1. La2AgAl7 (space group P-4m2): HSE06 density of states within about 0.4 eV of the Fermi level 0.293 states/eV per atom
2. L12 NbRu3, Ru-site Li (LiRu), 1 of 24 replaced: optB88-vdW density of states within about 0.4 eV of the Fermi level 1.071 states/eV per atom
3. MgSc3Ru2 (space group P4/mmm), Ru-site Ni (NiRu), 1 of 8 replaced: r²SCAN+rVV10 density of states within about 0.4 eV of the Fermi level 0.516 states/eV per atom
4. Ti6Co7Al16 (space group Fm-3m), Co-site Zn (ZnCo) (site 1 of 2), 1 of 7 replaced: LDA density of states within about 0.4 eV of the Fermi level 0.556 states/eV per atom
5. ScPtZn (space group Cmcm), neutral native Pt interstitial (Pt_i), supercell size: 36 atoms: r²SCAN+SOC density of states within about 0.4 eV of the Fermi level 0.439 states/eV per atom
6. Y8SiTe3Se3 (space group R-3m): r²SCAN+SOC density of states within about 0.4 eV of the Fermi level 0.430 states/eV per atom
7. NbAu2Ag (space group Cm), neutral Nb vacancy (VNb), supercell size: 36 atoms: HSE06 density of states within about 0.4 eV of the Fermi level 0.438 states/eV per atom
8. Nb3Rh7 (space group P-1), neutral N interstitial, 30-atom cell: r2SCAN density of states within about 0.4 eV of the Fermi level 0.629 states/eV per atom
9. Ni3O8 (space group R-3), O-site S (SO) (4-fold site), 1 of 24 replaced: HSE06 (remark: not the ground state) density of states within about 0.4 eV of the Fermi level 0.144 states/eV per atom, spin polarisation near the Fermi level 99.97 %, net spin moment of the cell 12 μB, largest spin moment on one atom 1.605 μB
10. Sc3RhGa3Si2 (space group P31m), Sc-site Mg (MgSc), 1 of 9 replaced: HSE12 density of states within about 0.4 eV of the Fermi level 0.193 states/eV per atom
11. Ca2NiAgC (space group P4/mmm): optPBE-vdW density of states within about 0.4 eV of the Fermi level 0.398 states/eV per atom
12. MAX-phase Ti2GaC, Ga-site Pt (PtGa), 1 of 8 replaced: LDA density of states within about 0.4 eV of the Fermi level 0.504 states/eV per atom
13. La6Rh2CoAu (space group R3): r2SCAN density of states within about 0.4 eV of the Fermi level 0.820 states/eV per atom
14. V3C (space group Pnma): r²SCAN+rVV10 density of states within about 0.4 eV of the Fermi level 0.750 states/eV per atom
15. Ba2Ga3Sn5 (space group P-4m2), neutral Ba vacancy (VBa), supercell size: 30 atoms: r2SCAN density of states within about 0.4 eV of the Fermi level 0.385 states/eV per atom
16. Cu7P (space group Fm-3m), neutral P vacancy (VP), supercell size: 32 atoms: HSE06 density of states within about 0.4 eV of the Fermi level 0.226 states/eV per atom
17. Ir2AuTe4 (space group Fd-3m): HSE06 density of states within about 0.4 eV of the Fermi level 0.313 states/eV per atom
18. Nb8CN4 (space group P4/mmm), C-site Si (SiC), 1 of 4 replaced: PBEsol density of states within about 0.4 eV of the Fermi level 0.638 states/eV per atom
19. orthorhombic PdSi, Pd-site In (InPd), 1 of 16 replaced: PBEsol density of states within about 0.4 eV of the Fermi level 0.318 states/eV per atom
20. Ga5N4As (space group R3m), neutral Ga vacancy (VGa) (site 5 of 5), supercell size: 30 atoms: r2SCAN density of states within about 0.4 eV of the Fermi level 0.175 states/eV per atom
21. SrPdGe3 (space group I4mm), Pd-site Cu (CuPd), 1 of 5 replaced: PBEsol density of states within about 0.4 eV of the Fermi level 0.314 states/eV per atom
22. Ti4Nb3VN8 (space group Cm), Ti-site Zr (Zr_Ti) (site 3 of 4), 1 of 12 replaced: MS0 density of states within about 0.4 eV of the Fermi level 0.404 states/eV per atom
23. La3BiO (space group R-3m), Ge substituting for Bi, 1 in 7: HSE06 density of states within about 0.4 eV of the Fermi level 0.828 states/eV per atom
24. In2GaTe3 (space group C2/m): LDA density of states within about 0.4 eV of the Fermi level 0.431 states/eV per atom
25. MgPtAl (space group Pnma), neutral native Al interstitial (Al_i), supercell size: 24 atoms: PBEsol density of states within about 0.4 eV of the Fermi level 0.322 states/eV per atom
26. BaCaGa2Si2 (space group P63/mmc): LDA density of states within about 0.4 eV of the Fermi level 0.397 states/eV per atom
27. NbV3Mo2Si2 (space group Pmm2): r2SCAN density of states within about 0.4 eV of the Fermi level 0.724 states/eV per atom, shear modulus (Hill average) 122.3 GPa, Young's modulus (Hill average) 310.1 GPa, energy of mixing from V2MoSi and Nb2MoSi in the P42/mmc structure 19.19 meV/atom, Poisson's ratio (Hill average) 0.268, longitudinal speed of sound in a polycrystal 7.266 km/s
28. Mo3VS6Se2 (space group P3m1), neutral S vacancy (Vac_S) (site 3 of 6), supercell size: 36 atoms: vdW-DF2 density of states within about 0.4 eV of the Fermi level 0.232 states/eV per atom, spin polarisation near the Fermi level -22.84 %, net spin moment of the cell 2.382 μB, largest spin moment on one atom 0.756 μB
29. Sc3InO (space group R-3m), O-site P (PO), 1 of 7 replaced: optPBE-vdW density of states within about 0.4 eV of the Fermi level 0.712 states/eV per atom
30. LaSc3Al8 (space group Cm), neutral Sc vacancy (VSc) (next to 12 Al and 4 Sc), supercell size: 36 atoms: PBEsol density of states within about 0.4 eV of the Fermi level 0.578 states/eV per atom
31. Cu3Au-type PtCu3, Pt-site Y (YPt), 1 of 8 replaced: r²SCAN+SOC density of states within about 0.4 eV of the Fermi level 0.381 states/eV per atom
32. Nb6C3N (space group R3), C-site B (BC) (site 1 of 3), 1 of 12 replaced: r2SCAN density of states within about 0.4 eV of the Fermi level 0.426 states/eV per atom